- LiOsCl6 in C2/m, No. 12, neutral Cl-on-Li antisite, 32 atoms per supercell, pure elements as reference: LDA (remark: doubtful: it includes the strain energy of another functional's geometry) E_form 3.63 eV
- TiMo7 in R-3m, No. 166: LDA mean density of states in a window of roughly ±0.4 eV centred on EF 0.536 states/eV per atom
- PbAt2 in R-3m, No. 166, 2D slab, layer number N = 1: rev-vdW-DF2 cleavage energy Ecl 0.20 J/m^2
- Co2Ni in I4/mmm, No. 139, (110) surface plane, t_film = 5.2 Å: r2SCAN total magnetic moment per atom 1.52 Bohr magnetons per atom
- FeRh5Ga4 in P4/mmm, No. 123, (110) surface plane, t_film = 8.4 Å: HSEsol (remark: doubtful: it includes the strain energy of another functional's geometry) specific surface energy 1.84 J/m^2
- TiMoC in R3m, (11-20) surface, 6.0 Å film: HISS electron work function 3.35 eV
- Hf4FePt in P4/mcc: PBEsol volume per atom 18.5 Å^3/atom
- Cu3Sn in P63/mmc, No. 194, Ti incorporated on the Sn sublattice, on 1 of 6 sublattice sites: r2SCAN lattice constant a 5.458 Å, lattice parameter c 4.284 Å, average distance from the impurity site to the 12 nearest atoms 2.666 Å, volume change per atom -1.577 %